Calculated properties

With harmonic transition-state theory on RPBE//rev-vdW-DF2, we obtain for the reaction Ru(cymene)(chd)* → Ru(chd)* + cymene* on Ru(0001) precovered with 5.0 H per nm² (1.59 nm² cell, chd: 1,3-cyclohexadiene, cymene: p-cymene) (remark: the search may have missed a lower arrangement of the layer; DFT didn't follow the whole path; may be too fast, as any rise to the separated fragments isn't counted; the reactant is unbound in this method, so this means little) a log10 of the forward rate constant in s⁻¹ (200 °C) of 2.5, a log10 of the forward rate constant in s⁻¹ (300 °C) of 4.3 and a log10 of the forward rate constant in s⁻¹ (400 °C) of 5.6.
Calculations on the reconstructed clean β-Ga2O3(010) surface after adsorption of 10.2 HCl molecules per nm² (1.37 nm² surface cell) with r²SCAN+rVV10 (remark: a rebuilt layer, which a real surface needn't reach) yield a highest occupied level of the slab's upper half (relative to vacuum) of -8.44 eV and a lowest unoccupied level of the slab's upper half (relative to vacuum) of -4.33 eV.
Calculations on a knocked-on aluminum atom in aluminum arsenide (#216) (one 9.95 eV recoil event along [0.34 0.92 -1] in a 144-atom cell at 0 K, 4-fold coordinated by As, launched 49° from the vector to a bonded neighbour, initial line of flight passing 1.0 Å from the Al atom 3.9 Å ahead) with r²SCAN molecular dynamics yield a potential energy over the perfect crystal's (at 3.99 fs) of 0.47 eV, a potential energy over the perfect crystal's (at 5.35 fs) of 0.80 eV, a potential energy over the perfect crystal's (at 8.16 fs) of 1.60 eV, a potential energy over the perfect crystal's (at 11.12 fs) of 2.41 eV, a potential energy over the perfect crystal's (at 15.85 fs) of 3.13 eV and a potential energy over the perfect crystal's (at 24.27 fs) of 3.51 eV.
With ωB97M-V/SMD//B3LYP-D4 with 12 explicit outer waters and a learned potential's vibrations, we obtain for the aqueous conversion of [Zr(C8H4O4)(OH)2(H2O)3] (capped trigonal prismatic, singlet, ligand bound by 2 carboxyl O) to [Zr(C8H4O4)(OH)2(H2O)4] (dodecahedral, singlet, ligand bound by 2 carboxyl O) (balanced by liquid water; ligand, in any protonation state: phthalate) (remark: not checked against measurements; unsure by about 10 kJ/mol) a standard Gibbs energy change at 25 °C of 11.0 kJ/mol.
Calculations on the homogeneous gas-phase step Cu(Me-amd) + NH2 ⟶ Cu(CH3NC(CH2)NCH3) + NH3, with Me-amd = N,N'-dimethylacetamidinate (Me-amd: N,N'-dimethylacetamidinate) with ωB97X-D3(BJ) yield a reaction entropy at 298 K and 1 bar of -7.5 J/(mol K) and a zero-point contribution to the reaction enthalpy of 3.8 kJ/mol.
With optB88-vdW//rev-vdW-DF2, we obtain for the reaction CH3C(CH3)OH* → CH3C(CH2)OH* + H* on Pt(111) (remark: not checked against measurements) a reaction energy (each species adsorbed separately) of -0.11 eV.
With LDA + Kubo-Greenwood on PBEsol geometries, we obtain for randomly placed Pt atoms on Ir sites in Ir (Fm-3m) (5.8 per 100 lattice sites, atoms at rest, averaged over directions) (remark: spin-orbit coupling, which is left out, would probably raise it) a residual resistivity of 3.4 μΩ cm and a residual resistivity per defect concentration of 0.59 μΩ cm per % of sites.
With ωB97M-V//r²SCAN+rVV10, we obtain for the reaction Ga(C2H5)3(g) + H* → Ga(C2H5)2* + C2H6(g) (exchange with a surface group; the molecule's C atom bonds to the surface group's H atom, and the rest of the molecule stays on the surface) at a surface N adatom on AlN (0001) growth surface, 2×2, with N adatoms and H surface coverage (1.00 nm² surface cell) (remark: not checked against measurements) an adsorption energy before reaction (negative if bound) of -1.23 eV, a reaction energy (from the separated reactants to the separated products) of -1.31 eV, a reaction energy (from the separated reactants to the adsorbed products, before desorption) of -1.75 eV and a desorption energy of the gaseous product of 0.44 eV.
Calculations on an interstitial O atom close to the interface between SiO2 and 4H-SiC(1-100) (interface 2, site 1.8 Å inside 4H-SiC, bonding (1C, 1Si) at +2 and 3Si at -2) with hybrid DFT (HSE06) (remark: one site in one model; a metastable level; includes a wider rearrangement of the stack; this method missed its lab check; includes rebonding) yield a vertical level above valence band of 4H-SiC (charge -2 to -1) of 0.70 eV, a relaxation energy after the vertical transition (charge -2 to -1) of 1.30 eV and a mass-weighted displacement ΔQ between the charge states (-1/-2) of 11.4 amu^½ Å.
With DFT (r2SCAN), we obtain for an O atom (bonded to 1 In and 2 Ga; 3.02 Å from the defect) at interstitial H (charge +1; as a hydroxyl; nearest metals Zn at 2.3 Å, Zn at 2.5 Å, Zn at 2.8 Å, Ga at 3.1 Å and Zn at 3.1 Å) in a-In–Ga–Zn–O with cation ratio In:Ga:Zn = 3:1:2 (remark: not checked against measurements; a learned potential made the glass; without the cell's charged background, about 0.2 eV higher per unit of positive charge; with the core hole its sign may differ) an initial-state O 1s binding-energy shift (relative to its element's mean in the defect-free film) of 0.02 eV and an initial-state O 1s binding-energy shift (relative to the same atom without the defect) of -0.09 eV.
With r²SCAN+rVV10, we obtain for the band of the rock of CH3 bonded to Si (2 modes per cell) at the reacting site after the step SiH3CH3(g) → SiH3* + CH3* (at two bonded surface atoms (bare Si and bare Si)) on otherwise H-terminated Si(110) (cell area 1.3 nm²) (remark: not checked against measurements; the product may have lower forms) an infrared intensity (per cell, field normal to the surface) of 0.2 km/mol.
With hybrid DFT (HSE06), we obtain for a nitrogen dangling bond with two Ga neighbours and one Al neighbour plus an added F atom, near the interface of Si3N4 grown on the polar faces of Al0.25Ga0.75N (in the Al0.25Ga0.75N, 1.1 Å away from interface 2 with Si3N4, nitrogen face (000-1)) (remark: one site in one model) a net spin moment (charge state +4) of 0.00 μB, a length of the F atom's shortest bond, to N (charge state +4) of 1.443 Å and an intrinsic atomic orbital (IAO) charge of the F atom (charge state +4) of -0.23 e.